Computed values

Calculations on rocksalt NaI ([111] axis strained by -4.5%, remaining dimensions unchanged) with r2SCAN (remark: doubtful: differences from other cells or methods may come from unequal k-meshes, smearings or other settings) yield a lowest zone-centre optic mode frequency (negative when imaginary) of 126.1 cm-1. Calculations on In2AlAs3 (P3m1, #156) (uniaxial strain ε = -1.2% along [11-20]) with PBEsol yield an average transverse strain of 0.328 %.